Calculated properties

Task: estimate the HSE06 on r2SCAN+rVV10 geometries result for (Ca, Si) co-doped layered hexagonal GaN with 8.33% Ca and 8.33% Si on the cation sites, layers held flat (clamped to the wurtzite phase's (0001) plane at -2% biaxial strain, one quasi-random Ga40Ca4Si4N48 cell) (remark: not checked against measurements).
Answer: anion-aligned VBM shift from the wurtzite film 0.04 eV and E_CBM − E_CBM(wurtzite film), aligned at the anions -0.60 eV

Q: What does HSE06 on r2SCAN+rVV10 geometries give for layered hexagonal Al0.67Sc0.33N alloyed with Y (16.7% of the cation sublattice), flat layers imposed (clamped to the wurtzite phase's (0001) plane at +3% biaxial strain, one quasi-random Al24Sc16Y8N48 cell) (remark: not checked against measurements)?
A: The anion-aligned VBM shift from the wurtzite film is 0.62 eV and the E_CBM − E_CBM(wurtzite film), aligned at the anions is -0.37 eV.